DFT results

Q: What does r2SCAN give for Sc2Au4ZnGa [R-3m, No. 166]?
A: The compression modulus is 120 GPa.

Task: estimate the r2SCAN+rVV10 result for Eu2YbN2 [P-3m1, No. 164].
Answer: formation enthalpy -1.25 eV/atom

Task: estimate the r2SCAN result for La2Au2Zn [P4/mbm, No. 127].
Answer: CIE 1976 lightness 77, redness (a*) 4, b* 14 and C* 15

Q: What does r2SCAN give for Lu3Cu4Ge4 [Immm]?
A: The avg. Bader vol. (Lu) is 14.5 Å3, the avg. Bader vol. (Cu) is 14.1 Å3 and the avg. Bader vol. (Ge) is 20.8 Å3.